Simulation summary

Task: estimate the DD-PBE0 on HSE06 geometries result for Y on Hf's site next to Zr on Hf's site in monoclinic HfO2 (P21/c) (charge 0, spin 1/2, about C1 symmetry, nucleus: Hf with 7 O at 2.04 to 2.21 Å, 2.14 Å from the atom with the most spin).
Answer: net spin on the atom (in its Voronoi cell) -0.014 electrons

Q: What does r2SCAN on HSE06 geometries give for a nearest-neighbor Si_C–F_i pair in 4H-SiC (P63mc, hexagonal) (4H polytype, charge 0, spin 1/2, on the hexagonal site of C, about Cs symmetry, nucleus: Si with 4 C at 1.88 to 1.89 Å, 4.84 Å from the atom with the most spin) (remark: this charge is never the stable one)?
A: The net spin on the atom (in its Voronoi cell) is 0.017 electrons.